formula & case & functional & remark & result \\
\hline
amorphous SiO2 with 4.1 OH per nm² & SiH3(NSi2H6) adsorbed, 1.45 nm² cell, gas at 10 Pa & transition-state theory on ωB97M-V//r2SCAN+rVV10 & not checked against measurements; one patch of a glass that a learned potential made; the slab has a lower form & log₁₀ of the equilibrium fractional surface coverage of the undissociated molecule at 250 °C, reactions excluded -6.6 \\
bare W(110) & Mo(C6H6)2 adsorbed on a full inhibitor layer of butanethiol (bound by BuSH → C4H9* + S* + ½ H2; 2.7 per nm²), less one molecule per cell,, 1.48 nm² cell, gas at 10 Pa & transition-state theory on optB88-vdW//r2SCAN+rVV10 & not checked against measurements; a structure isn't fully relaxed; the inhibitors move aside, over an unknown barrier; with estimated vibrations & log₁₀ of the equilibrium fractional surface coverage of the undissociated molecule at 250 °C, reactions excluded 0.0 \\
bare Ru(0001) & tetrakis(dimethylamido)hafnium adsorbed on a full inhibitor layer of methoxytrimethylsilane (bound by SiMe3(OMe) → SiC4H11O* + ½ H2; 2.5 per nm²), 1.57 nm² cell, gas at 10 Pa & transition-state theory on optB88-vdW//r2SCAN+rVV10 & not checked against measurements; with estimated vibrations & log₁₀ of the equilibrium fractional surface coverage of the undissociated molecule at 250 °C, reactions excluded -7.5 \\
β-Si3N4(0001) with 6.0 OH and 6.0 NH per nm², carrying the product of O-H* + Ru(tmm)(CO)3 → O-Ru(CO)3(tmm·H)* & H2 adsorbed, 1.50 nm² periodic slab, gas held at 10 Pa & transition-state theory on HSE06-D3(BJ)//r2SCAN+rVV10 & not checked against measurements; the slab has a lower form & log₁₀ of the equilibrium fractional surface coverage of the undissociated molecule at 250 °C, reactions excluded -7.5 \\
OH-terminated amorphous Al₂O₃ (7.2 OH nm⁻²) & MoO2Cl2 adsorbed on a full inhibitor layer of hexafluoroacetylacetone (enol) (bound by Hhfac + OH* → C5HO2F6* + H2O; 2.7 per nm²), 1.11 nm² periodic slab, gas held at 10 Pa & transition-state theory on ωB97M-V//r2SCAN+rVV10 & not checked against measurements; one patch of a glass that a learned potential made; the slab has a lower form; with estimated vibrations & log₁₀ of the equilibrium fractional surface coverage of the undissociated molecule at 400 °C, reactions excluded -9.8 \\
bare TiN(100) & H2 adsorbed on a full inhibitor layer of bis(dimethylamino)dimethylsilane (bound by SiMe2(NMe2)2 → SiC4H12N* + C2H6N*; 1.1 per nm²), 1.78 nm² cell, gas at 10 Pa & transition-state theory on optB88-vdW//r2SCAN+rVV10 & r2SCAN+rVV10 missed its lab check on layers' densities and losses & log₁₀ of the equilibrium fractional surface coverage of the undissociated molecule at 250 °C, reactions excluded -10.7 \\